* rutile-type IrO2: r2SCAN formation enthalpy -0.95 eV per atom [experiment: formation enthalpy = -242.7 kJ/mol (298.15 K)]
* InSnBi (space group I4_1md): r2SCAN+rVV10 formation enthalpy 0.04 eV per atom
* GaAl4P5 (space group P6_3mc), spin polarisation off: r2SCAN+rVV10 formation enthalpy -0.68 eV per atom
* LiAg2Zn (space group Fm-3m): r2SCAN formation enthalpy -0.16 eV per atom
* CaW4C4 (space group I4/m): PBEsol formation enthalpy -0.10 eV per atom
* MnGeN2 (space group I-42d): r2SCAN formation enthalpy -0.40 eV per atom
* SrHg3Ti4O12 (space group C2/m): r2SCAN formation enthalpy -2.41 eV per atom
* rock-salt PbS: r2SCAN+rVV10 formation enthalpy -0.67 eV per atom [experiment: formation enthalpy = -100 kJ/mol (298 K)]
* Mg6In2N (space group P4/mmm): r2SCAN formation enthalpy -0.31 eV per atom
* TbB12 (space group Fm-3m): r2SCAN formation enthalpy -0.27 eV per atom
* ZnAl2As2Te (space group Pmn2_1): r2SCAN formation enthalpy -0.58 eV per atom
* CaCu2Al (space group Pna2_1): PBEsol formation enthalpy -0.24 eV per atom
* BaAg2SnTe4 (space group I-42m): r2SCAN+rVV10 formation enthalpy -0.62 eV per atom
* CaYbSi (space group F-43m): r2SCAN+rVV10 formation enthalpy -0.53 eV per atom
* Y3SiSe2 (space group Immm): r2SCAN formation enthalpy -1.75 eV per atom
* Ca2VWO6 (space group P21/c): r2SCAN+U formation enthalpy -2.85 eV per atom